DFT results

Formula	System	Functional	Remark	Core-level Ge 3d5/2 binding energy (from the vacuum level of the adsorbate-free surface, calibrated to one measured line) [eV]	Core-level Ge 3d5/2 binding-energy shift (relative to the substrate's own line) [eV]
pristine p(2×2)-reconstructed Ge(100) with buckled dimers	surface Ge atom (bonded to 3 Ge, and to C of the adsorbate; 0.4 Å below the adsorbate-free surface's top heavy atom) beside reacted ZnEt2 (split into C2H5Zn (on Ge) and C2H5 (on Ge)), surface coverage 0.78 nm⁻²	PBEsol ΔSCF on r2SCAN+rVV10 geometries	its lab check passed, but had no case like this; a 3p hole stands in for the 3d one; other products may be lower	33.95	0.12